Calculated properties

DFT (PBEsol) run on rhombohedral KLaIn2Br6 (R3) finished: E_form = -1.50 eV atom⁻¹